DFT results

With LAK on r²SCAN geometries, we obtain for an O atom (bonded to 1 In, 1 Ga and 1 Zn at 1.92 to 2.10 Å) in amorphous InGaZnO₄ quenched at 3 K/ps (defect-free, quenched sample 3) (remark: such values missed their lab check; a learned potential made the glass; the sign means little, as η is near 1) a nuclear quadrupole coupling constant C_Q of ¹⁷O of 3.19 MHz.
Calculations on an O atom (bonded to 1 Ga and 2 Zn at 1.80 to 1.93 Å) (the highest in coupling of 3 such) in gallium zinc oxide (amorphous, 2 Ga per 1 Zn) (defect-free, quenched sample 2) with LAK on r²SCAN geometries (remark: such values missed their lab check; a learned potential made the glass) yield a nuclear quadrupole coupling constant C_Q of ¹⁷O of 5.44 MHz.
With DFT (r2SCAN), we obtain for an O atom (bonded to 3 In and 1 Zn at 2.06 to 2.21 Å) in non-crystalline In–Ga–Zn oxide with [In]:[Ga]:[Zn] = 4:2:3 (defect-free, quenched sample 5) (remark: such values missed their lab check; a learned potential made the glass) a nuclear quadrupole coupling constant C_Q of ¹⁷O of -1.98 MHz and a quadrupolar asymmetry of 0.05.
Calculations on an O atom (bonded to 4 Zn at 1.97 to 2.07 Å) in non-crystalline In–Ga–Zn oxide with [In]:[Ga]:[Zn] = 1:1:4 (defect-free, quenched sample 3) with HSE06 on r²SCAN geometries (remark: such values missed their lab check; a learned potential made the glass; the sign means little, as η is near 1) yield a nuclear quadrupole coupling constant C_Q of ¹⁷O of 3.42 MHz.